DFT results

With DD-PBE0 on HSE06 geometries, we obtain for titanium replacing silicon adjacent to phosphorus replacing carbon in 4H-silicon carbide (P6_3mc, #186) (4H polytype, charge 0, spin 1/2, on the quasi-cubic site of C and the quasi-cubic site of Si, about Cs symmetry, nucleus: P with 3 Si at 2.15 to 2.16 Å and 1 Ti at 2.36 Å, part of the defect, 2.36 Å from the atom with the most spin) (remark: not fully relaxed) a Voronoi atomic spin population ρ of 0.025 electrons.

Calculations on titanium replacing hafnium adjacent to barium replacing hafnium in monoclinic hafnia (charge -1, spin 1/2, about C1 symmetry, nucleus: Hf with 7 O at 2.01 to 2.32 Å, 2.11 Å from the atom with the most spin) with DD-PBE0 on HSE06 geometries (remark: this charge is never the stable one) yield a Voronoi atomic spin population ρ of -0.003 electrons.